Simulation summary

crystal, space group, case, functional, computed band gap [eV]
FrKCl2, R-3m, "(11-20) surface, 7.0 Å film", HSE12s+SOC, 4.9